Relaxed structures from a DFT study of Mn on Ge's site at the perfect screw dislocation in Ge (Fd-3m)

They can include metastable forms and reference structures, such as a clean host or a free molecule. Learned potentials proposed many of the starting structures, and made any amorphous part.

The defect in the dipole's cell (Ge575Mn, charge -1, net moment 4 μB), relaxed in r2SCAN:
576
Lattice="21.2816 -19.7002 2.0054 20.7081 19.7002 -2.014 0 0 16.0607" pbc="T T T"
Ge 30.175 10.253 -1.006
Ge 27.844 9.471 -0.775
Ge 13.868 6.903 -0.662
Ge 13.87 9.362 -0.728
Ge 25.536 6.186 -0.565
Ge 16.187 10.209 -0.585
Ge 23.179 10.284 -0.568
Ge 16.18 12.671 -0.551
Ge 25.487 13.59 -0.608
Ge 18.561 6.138 -0.489
Ge 20.876 6.982 -0.48
Ge 20.861 9.442 -0.524
Ge 23.166 12.746 -0.515
Ge 18.496 13.51 -0.473
Ge 18.597 3.68 -0.343
Ge 18.464 15.969 -0.335
Ge 20.771 16.823 -0.312
Ge 20.696 19.279 -0.055
Ge 14.197 -0.473 0.049
Ge 16.457 0.379 -0.033
Ge 40.779 0.404 0.007
Ge 28.195 -0.357 0.064
Ge 5.83 0.47 0.086
Ge 25.784 -3.657 0.412
Ge 14.12 -2.937 0.372
Ge 5.71 2.919 0.373
Ge 36.035 3.627 0.405
Mn 30.529 0.519 0.484
Ge 33.698 2.797 0.523
Ge 28.106 -2.804 0.584
Ge 8.046 3.667 0.629
Ge 11.829 -6.293 0.746
Ge 11.839 -3.874 0.667
Ge 8.046 6.147 0.731
Ge 30.456 -6.969 0.871
Ge 31.352 6.966 0.868
Ge 31.359 9.427 0.948
Ge 10.359 9.418 1.007
Ge 9.474 -6.986 1.082
Ge 10.361 6.951 1.089
Ge 32.761 -6.132 1.213
Ge 29.042 3.773 1.202
Ge 29.013 6.212 1.197
Ge 12.694 10.203 1.226
Ge 32.742 -3.637 1.311
Ge 26.681 10.289 1.281
Ge 26.674 12.758 1.345
Ge 7.062 -2.775 1.438
Ge 12.758 2.797 1.403
Ge 15.056 6.104 1.394
Ge 17.363 9.403 1.439
Ge 24.354 9.468 1.421
Ge 15.003 13.495 1.44
Ge 15.078 3.643 1.548
Ge 22.051 6.167 1.535
Ge 17.376 6.943 1.49
Ge 24.369 7.007 1.453
Ge 19.681 10.244 1.482
Ge 19.666 12.703 1.528
Ge 21.98 13.546 1.517
Ge 4.746 -3.642 1.562
Ge 35.083 -2.912 1.582
Ge 26.748 2.899 1.574
Ge 10.756 -0.566 1.675
Ge 19.774 2.858 1.701
Ge 22.082 3.706 1.674
Ge 21.943 16.004 1.663
Ge 34.907 -0.46 1.884
Ge 26.747 0.429 1.89
Ge 17.555 -0.452 2.035
Ge 24.456 -0.396 1.978
Ge 2.275 0.438 1.988
Ge 12.976 0.369 1.964
Ge 19.859 0.404 1.98
Ge 37.249 0.383 1.99
Ge 6.97 -0.341 2.115
Ge 20.024 -16.84 2.276
Ge 22.333 -15.987 2.297
Ge 22.254 -3.695 2.302
Ge 17.604 -2.909 2.276
Ge 24.563 -2.844 2.345
Ge 22.315 -13.528 2.432
Ge 19.961 -6.998 2.437
Ge 22.276 -6.154 2.448
Ge 15.294 -3.753 2.381
Ge 37.235 2.832 2.354
Ge 4.537 3.738 2.386
Ge 17.648 -12.765 2.477
Ge 24.631 -12.687 2.509
Ge 17.647 -10.301 2.526
Ge 24.633 -10.226 2.543
Ge 19.966 -9.459 2.483
Ge 15.304 -6.209 2.521
Ge 15.324 -13.602 2.569
Ge 26.96 -6.923 2.622
Ge 10.626 -2.892 2.613
Ge 12.985 -9.494 2.733
Ge 26.951 -9.382 2.685
Ge 12.99 -7.044 2.74
Ge 29.321 -3.656 2.706
Ge 32.508 3.64 2.665
Ge 29.298 -6.127 2.824
Ge 9.2 3.004 2.763
Ge 32.532 6.109 2.805
Ge 30.091 0.518 3.02
Ge 9.101 0.594 3.048
Ge 30.176 10.265 3.012
Ge 33.971 -7.038 3.218
Ge 8.299 -6.129 3.161
Ge 30.166 2.947 3.205
Ge 11.551 6.111 3.167
Ge 8.314 -3.655 3.282
Ge 11.555 3.64 3.313
Ge 27.859 7.002 3.26
Ge 13.865 9.396 3.286
Ge 27.848 9.467 3.261
Ge 31.618 -2.854 3.377
Ge 13.876 6.93 3.356
Ge 16.189 10.217 3.428
Ge 23.175 10.277 3.444
Ge 25.481 13.578 3.394
Ge 18.552 6.131 3.523
Ge 25.537 6.189 3.454
Ge 20.87 6.975 3.531
Ge 20.856 9.435 3.488
Ge 16.176 12.678 3.459
Ge 23.162 12.738 3.496
Ge 18.492 13.518 3.542
Ge 36.264 -3.743 3.584
Ge 3.539 -2.837 3.631
Ge 16.272 2.817 3.616
Ge 25.565 3.727 3.574
Ge 38.575 -2.906 3.694
Ge 23.256 2.89 3.701
Ge 18.585 3.67 3.667
Ge 18.462 15.979 3.681
Ge 20.769 16.827 3.707
Ge 38.504 -0.447 3.937
Ge 27.968 -0.346 3.93
Ge 3.37 -0.393 3.984
Ge 21.036 -0.42 4.012
Ge 16.32 0.371 3.987
Ge 23.329 0.434 3.971
Ge 40.813 0.403 3.99
Ge 20.682 19.281 3.987
Ge 13.999 -0.489 4.098
Ge 33.939 0.371 4.052
Ge 5.631 0.457 4.065
Ge 23.513 -16.809 4.275
Ge 18.846 -16.028 4.318
Ge 18.774 -3.729 4.301
Ge 21.081 -2.876 4.276
Ge 18.794 -6.188 4.438
Ge 25.75 -3.647 4.426
Ge 14.117 -2.937 4.386
Ge 31.728 -0.549 4.43
Ge 5.708 2.92 4.389
Ge 36.053 3.648 4.43
Ge 18.827 -13.566 4.461
Ge 25.804 -13.506 4.519
Ge 21.144 -12.722 4.451
Ge 21.139 -10.261 4.493
Ge 23.459 -9.42 4.535
Ge 16.478 -7.028 4.516
Ge 23.455 -6.958 4.483
Ge 14.154 -12.787 4.626
Ge 16.477 -9.488 4.55
Ge 25.773 -6.113 4.582
Ge 11.782 -3.686 4.643
Ge 28.063 -2.785 4.553
Ge 33.734 2.806 4.567
Ge 28.127 -12.691 4.694
Ge 14.161 -10.331 4.691
Ge 28.129 -10.234 4.708
Ge 11.782 -6.165 4.747
Ge 7.989 3.855 4.684
Ge 8.001 6.274 4.761
Ge 30.469 -6.995 4.893
Ge 31.35 6.955 4.881
Ge 30.459 -9.454 4.966
Ge 10.366 9.419 5.025
Ge 31.354 9.42 4.959
Ge 9.467 -6.968 5.108
Ge 10.357 6.96 5.098
Ge 32.823 -6.3 5.224
Ge 29.033 6.158 5.238
Ge 32.831 -3.879 5.296
Ge 29.04 3.685 5.321
Ge 12.698 10.195 5.274
Ge 26.663 10.311 5.289
Ge 7.07 -2.817 5.42
Ge 15.054 6.089 5.406
Ge 24.348 9.468 5.436
Ge 26.657 12.768 5.363
Ge 12.768 2.759 5.45
Ge 22.043 6.168 5.548
Ge 17.374 6.937 5.506
Ge 24.358 7.006 5.465
Ge 17.363 9.401 5.453
Ge 19.683 10.243 5.496
Ge 19.668 12.705 5.54
Ge 15.015 13.483 5.469
Ge 21.985 13.55 5.53
Ge 4.749 -3.661 5.564
Ge 35.105 -2.935 5.606
Ge 26.716 2.917 5.605
Ge 15.087 3.621 5.567
Ge 9.068 0.547 5.69
Ge 19.766 2.858 5.711
Ge 22.073 3.709 5.683
Ge 21.95 16.011 5.677
Ge 35.179 -0.471 5.949
Ge 26.81 0.465 5.921
Ge 17.553 -0.455 5.998
Ge 6.848 -0.389 5.981
Ge 24.503 -0.39 6.014
Ge 19.84 0.403 5.964
Ge 37.435 0.378 6.021
Ge 12.861 0.325 6.127
Ge 2.276 0.436 6.054
Ge 20.035 -16.843 6.283
Ge 22.343 -15.996 6.306
Ge 22.251 -3.69 6.323
Ge 17.595 -2.909 6.282
Ge 22.322 -13.536 6.445
Ge 15.289 -3.758 6.399
Ge 24.561 -2.838 6.373
Ge 37.269 2.824 6.361
Ge 4.535 3.737 6.398
Ge 17.653 -12.754 6.494
Ge 24.638 -12.695 6.524
Ge 17.649 -10.294 6.544
Ge 19.967 -9.453 6.501
Ge 19.961 -6.994 6.457
Ge 15.303 -6.216 6.528
Ge 22.277 -6.15 6.466
Ge 15.334 -13.592 6.595
Ge 24.631 -10.236 6.557
Ge 26.95 -6.958 6.627
Ge 9.2 2.87 6.63
Ge 12.977 -9.493 6.717
Ge 26.957 -9.423 6.692
Ge 12.98 -7.033 6.703
Ge 29.27 -3.675 6.681
Ge 32.503 3.636 6.702
Ge 29.275 -6.144 6.823
Ge 10.628 -3.019 6.777
Ge 32.52 6.112 6.826
Ge 31.74 -0.639 7.012
Ge 30.172 10.257 7.023
Ge 10.729 -0.61 7.061
Ge 8.277 -6.125 7.186
Ge 31.625 -3.052 7.231
Ge 11.531 6.101 7.176
Ge 27.835 7.038 7.245
Ge 33.983 -7.053 7.287
Ge 8.275 -3.656 7.33
Ge 30.187 2.878 7.348
Ge 11.513 3.629 7.297
Ge 13.875 9.351 7.301
Ge 27.836 9.487 7.254
Ge 13.871 6.895 7.368
Ge 16.189 10.205 7.447
Ge 25.485 13.592 7.419
Ge 18.561 6.138 7.541
Ge 25.526 6.196 7.468
Ge 20.859 9.441 7.506
Ge 23.178 10.284 7.461
Ge 16.182 12.667 7.483
Ge 23.164 12.747 7.515
Ge 36.278 -3.759 7.604
Ge 3.557 -2.84 7.638
Ge 16.291 2.826 7.644
Ge 25.544 3.738 7.607
Ge 20.877 6.98 7.55
Ge 18.496 13.509 7.561
Ge 38.581 -2.911 7.722
Ge 23.237 2.893 7.715
Ge 18.599 3.679 7.688
Ge 18.464 15.968 7.703
Ge 20.77 16.823 7.724
Ge 33.858 0.32 7.915
Ge 38.534 -0.457 8.011
Ge 3.5 -0.393 8.012
Ge 20.985 -0.42 8.016
Ge 27.84 -0.394 8.038
Ge 16.464 0.38 7.998
Ge 23.281 0.436 7.966
Ge 40.811 0.405 8.037
Ge 20.687 19.277 7.995
Ge 14.201 -0.472 8.079
Ge 5.823 0.469 8.118
Ge 23.508 -16.807 8.301
Ge 18.865 -16.02 8.329
Ge 18.762 -3.725 8.314
Ge 21.068 -2.875 8.291
Ge 30.051 0.557 8.297
Ge 25.749 -3.667 8.441
Ge 14.121 -2.936 8.402
Ge 5.707 2.917 8.404
Ge 36.069 3.627 8.43
Ge 18.837 -13.563 8.472
Ge 25.807 -13.506 8.543
Ge 21.151 -12.721 8.461
Ge 21.142 -10.262 8.505
Ge 23.459 -9.422 8.548
Ge 16.467 -7.028 8.533
Ge 23.452 -6.963 8.498
Ge 18.783 -6.185 8.453
Ge 14.144 -12.773 8.643
Ge 16.472 -9.488 8.567
Ge 25.771 -6.13 8.592
Ge 28.066 -2.824 8.585
Ge 33.754 2.763 8.552
Ge 14.144 -10.304 8.704
Ge 11.84 -3.872 8.697
Ge 8.043 3.664 8.659
Ge 28.121 -12.672 8.761
Ge 28.125 -10.22 8.754
Ge 11.828 -6.292 8.776
Ge 8.043 6.142 8.761
Ge 30.463 -6.985 8.899
Ge 31.351 6.975 8.903
Ge 30.462 -9.45 8.98
Ge 10.359 9.407 9.038
Ge 31.359 9.436 8.978
Ge 9.473 -6.983 9.112
Ge 10.36 6.942 9.119
Ge 32.789 -6.211 9.245
Ge 28.998 6.28 9.234
Ge 32.794 -3.747 9.328
Ge 28.997 3.858 9.306
Ge 12.699 10.174 9.264
Ge 26.676 10.3 9.312
Ge 12.758 2.797 9.435
Ge 15.056 6.104 9.428
Ge 26.672 12.765 9.375
Ge 7.059 -2.774 9.468
Ge 17.376 6.941 9.522
Ge 24.365 7.011 9.489
Ge 17.364 9.4 9.472
Ge 24.353 9.472 9.453
Ge 19.681 10.242 9.514
Ge 15.004 13.482 9.481
Ge 21.98 13.546 9.55
Ge 4.743 -3.64 9.592
Ge 35.106 -2.941 9.617
Ge 26.718 2.921 9.617
Ge 15.078 3.643 9.581
Ge 22.05 6.168 9.569
Ge 19.666 12.702 9.561
Ge 10.757 -0.565 9.703
Ge 19.774 2.859 9.736
Ge 22.082 3.707 9.713
Ge 21.942 16.004 9.698
Ge 35.009 -0.487 9.926
Ge 24.386 -0.395 10.033
Ge 2.268 0.435 10.03
Ge 12.977 0.37 9.994
Ge 19.861 0.405 10.026
Ge 37.314 0.375 10.024
Ge 26.643 0.457 9.962
Ge 17.556 -0.45 10.073
Ge 6.966 -0.341 10.146
Ge 20.035 -16.839 10.304
Ge 22.34 -15.986 10.326
Ge 22.243 -3.697 10.335
Ge 17.604 -2.908 10.31
Ge 15.294 -3.751 10.413
Ge 24.548 -2.844 10.381
Ge 37.256 2.827 10.384
Ge 4.535 3.735 10.418
Ge 22.318 -13.527 10.462
Ge 17.654 -12.763 10.505
Ge 24.633 -12.689 10.539
Ge 19.966 -9.459 10.513
Ge 19.958 -6.999 10.468
Ge 22.272 -6.156 10.479
Ge 15.333 -13.604 10.597
Ge 17.648 -10.301 10.557
Ge 24.632 -10.229 10.573
Ge 26.952 -6.931 10.648
Ge 15.304 -6.209 10.552
Ge 10.626 -2.889 10.643
Ge 26.948 -9.388 10.714
Ge 29.297 -3.668 10.716
Ge 32.551 3.649 10.679
Ge 12.986 -9.492 10.764
Ge 12.991 -7.042 10.77
Ge 29.289 -6.14 10.84
Ge 9.199 3.004 10.794
Ge 32.546 6.119 10.83
Ge 30.082 0.61 10.895
Ge 30.176 10.275 11.042
Ge 9.1 0.595 11.077
Ge 8.298 -6.124 11.191
Ge 30.205 3.017 11.23
Ge 11.55 6.109 11.2
Ge 33.983 -7.078 11.259
Ge 8.314 -3.651 11.311
Ge 31.628 -2.958 11.321
Ge 11.554 3.639 11.344
Ge 27.852 7.031 11.306
Ge 13.864 9.394 11.33
Ge 27.845 9.488 11.294
Ge 13.875 6.928 11.394
Ge 25.482 13.578 11.427
Ge 25.537 6.197 11.492
Ge 20.857 9.435 11.52
Ge 16.189 10.213 11.463
Ge 23.175 10.277 11.476
Ge 16.176 12.672 11.499
Ge 23.164 12.738 11.528
Ge 36.262 -3.756 11.63
Ge 16.272 2.818 11.649
Ge 25.569 3.736 11.634
Ge 18.552 6.13 11.555
Ge 20.869 6.975 11.564
Ge 18.49 13.516 11.577
Ge 38.568 -2.911 11.735
Ge 3.538 -2.838 11.664
Ge 23.261 2.892 11.743
Ge 18.585 3.67 11.701
Ge 18.457 15.977 11.72
Ge 20.764 16.826 11.742
Ge 27.989 -0.326 11.917
Ge 38.472 -0.456 12.014
Ge 3.37 -0.394 12.021
Ge 16.319 0.372 12.022
Ge 23.337 0.44 12.05
Ge 33.969 0.387 12.04
Ge 40.788 0.397 12.048
Ge 20.676 19.28 12.029
Ge 31.771 -0.618 12.121
Ge 13.998 -0.488 12.13
Ge 21.042 -0.415 12.066
Ge 5.63 0.458 12.099
Ge 23.51 -16.811 12.31
Ge 18.859 -16.026 12.347
Ge 18.777 -3.726 12.335
Ge 21.086 -2.872 12.315
Ge 14.118 -2.936 12.417
Ge 5.707 2.92 12.421
Ge 18.833 -13.565 12.49
Ge 21.148 -12.72 12.48
Ge 21.142 -10.258 12.523
Ge 16.481 -7.024 12.547
Ge 23.457 -6.954 12.512
Ge 18.797 -6.185 12.47
Ge 25.755 -3.638 12.452
Ge 36.067 3.652 12.453
Ge 25.801 -13.509 12.55
Ge 16.482 -9.484 12.581
Ge 23.461 -9.417 12.565
Ge 25.776 -6.109 12.609
Ge 28.071 -2.775 12.573
Ge 33.749 2.826 12.6
Ge 14.166 -12.781 12.653
Ge 28.124 -12.696 12.724
Ge 14.167 -10.325 12.721
Ge 28.124 -10.24 12.738
Ge 11.783 -3.683 12.673
Ge 7.989 3.856 12.715
Ge 11.783 -6.161 12.777
Ge 8 6.276 12.793
Ge 30.456 -7.004 12.917
Ge 31.365 6.972 12.907
Ge 30.454 -9.462 12.992
Ge 31.36 9.432 12.984
Ge 9.467 -6.96 13.137
Ge 10.356 6.964 13.129
Ge 10.362 9.425 13.056
Ge 32.811 -6.323 13.243
Ge 32.811 -3.907 13.304
Ge 29.051 6.169 13.256
Ge 12.689 10.214 13.31
Ge 26.665 10.311 13.329
Ge 29.088 3.704 13.373
Ge 15.054 6.088 13.441
Ge 26.659 12.768 13.397
Ge 7.071 -2.816 13.45
Ge 12.768 2.758 13.482
Ge 17.374 6.936 13.539
Ge 24.359 7.009 13.503
Ge 17.363 9.399 13.486
Ge 24.349 9.469 13.468
Ge 19.683 10.242 13.528
Ge 15.005 13.488 13.5
Ge 4.752 -3.661 13.596
Ge 35.068 -2.942 13.638
Ge 26.763 2.915 13.642
Ge 15.086 3.621 13.6
Ge 22.044 6.17 13.581
Ge 19.67 12.703 13.571
Ge 21.987 13.549 13.561
Ge 9.07 0.548 13.72
Ge 19.767 2.86 13.744
Ge 22.075 3.711 13.721
Ge 21.953 16.01 13.706
Ge 17.552 -0.454 14.033
Ge 35.012 -0.484 14.045
Ge 6.852 -0.389 14.011
Ge 19.838 0.405 14.006
Ge 26.966 0.474 14.02
Ge 24.606 -0.367 14.066
Ge 2.272 0.435 14.091
Ge 37.316 0.362 14.088
Ge 12.858 0.325 14.159
Ge 20.027 -16.847 14.322
Ge 22.337 -16 14.341
Ge 17.597 -2.908 14.314
Ge 15.291 -3.755 14.43
Ge 22.273 -3.678 14.355
Ge 24.59 -2.821 14.412
Ge 37.241 2.818 14.404
Ge 4.534 3.738 14.431
Ge 22.318 -13.539 14.477
Ge 17.659 -12.75 14.522
Ge 19.973 -9.448 14.531
Ge 19.971 -6.987 14.488
Ge 22.288 -6.14 14.498
Ge 15.342 -13.586 14.623
Ge 24.634 -12.698 14.555
Ge 17.656 -10.288 14.574
Ge 24.628 -10.24 14.588
Ge 15.306 -6.212 14.558
Ge 31.4 -0.647 14.621
Ge 12.983 -9.485 14.747
Ge 26.953 -9.428 14.722
Ge 12.983 -7.027 14.732
Ge 26.943 -6.965 14.656
Ge 29.249 -3.693 14.713
Ge 9.201 2.871 14.66
Ge 32.503 3.699 14.702
Ge 29.263 -6.155 14.847
Ge 10.628 -3.019 14.807
Ge 32.552 6.152 14.847
Ge 10.728 -0.61 15.093
Ge 8.279 -6.124 15.218
Ge 31.595 -3.013 15.195
Ge 11.53 6.105 15.207
Ge 33.964 -7.026 15.328
Ge 30.266 2.734 15.279
Ge 11.514 3.632 15.327
Ge 27.851 7.018 15.281
Ge 8.276 -3.656 15.361
Ge 36.255 -3.753 15.636
Ge 25.562 3.728 15.636
Ge 3.56 -2.84 15.668
Ge 16.29 2.825 15.674
Ge 23.251 2.893 15.743
Ge 38.562 -2.907 15.754
Ge 38.487 -0.454 16.047
Ge 3.509 -0.392 16.04
Ge 21.012 -0.417 16.043
Ge 33.551 0.338 16.011
Ge 23.32 0.436 15.993
Ge 23.506 -16.807 16.334
Ge 18.772 -3.719 16.344
Ge 21.08 -2.87 16.32
Ge 18.846 -16.031 16.363
Ge 18.828 -13.569 16.504
Ge 21.144 -12.725 16.492
Ge 21.142 -10.264 16.536
Ge 23.46 -6.959 16.53
Ge 18.792 -6.177 16.483
Ge 25.806 -13.504 16.575
Ge 16.483 -9.473 16.597
Ge 23.46 -9.421 16.58
Ge 16.477 -7.017 16.563
Ge 25.782 -6.122 16.624
Ge 14.164 -12.745 16.669
Ge 14.16 -10.284 16.734
Ge 28.121 -12.668 16.792
Ge 28.125 -10.214 16.785
Ge 30.462 -9.437 17.011
